LAK run on Hf4CoP (P4/mcc, no. 124), -2.25% uniaxial strain along [001] finished: density of electronic states g(E) within roughly 0.4 eV on either side of the Fermi level = 0.855 states/eV per atom
OFR2 run on Ca3Zn2Ga (P-3m1, no. 164) finished: density of electronic states g(E) within roughly 0.4 eV on either side of the Fermi level = 0.563 states/eV per atom
DFT (r2SCAN) run on Ta3Si5C8 (P3m1) finished: density of electronic states g(E) within roughly 0.4 eV on either side of the Fermi level = 0.280 states/eV per atom
SOGGA run on LaY2Fe9 (R-3m, no. 166) finished: density of electronic states g(E) within roughly 0.4 eV on either side of the Fermi level = 1.079 states/eV per atom, degree of spin polarisation around EF = -20.91 %, maximum local spin moment = 2.216 Bohr magnetons
TASK run on Mg2GdLi (I4/mmm, no. 139) finished: density of electronic states g(E) within roughly 0.4 eV on either side of the Fermi level = 0.412 states/eV per atom, maximum local spin moment = 7.275 Bohr magnetons
hybrid DFT (HSE06) run on Hf3ZrFe8 (R3m, no. 160) finished: density of electronic states g(E) within roughly 0.4 eV on either side of the Fermi level = 0.313 states/eV per atom, degree of spin polarisation around EF = 39.77 %, maximum local spin moment = 2.872 Bohr magnetons
mTASK run on Nb5Ir7 (Pmm2), at 4 GPa (remark: doubtful: the average over energy may be far from the value at the Fermi level itself, and can even change the other way) finished: density of electronic states g(E) within roughly 0.4 eV on either side of the Fermi level = 0.720 states/eV per atom
DFT (r2SCAN) run on Cr3NbHf2N6 (P3m1), at 5 GPa finished: density of electronic states g(E) within roughly 0.4 eV on either side of the Fermi level = 0.234 states/eV per atom, degree of spin polarisation around EF = -21.55 %, maximum local spin moment = 2.486 Bohr magnetons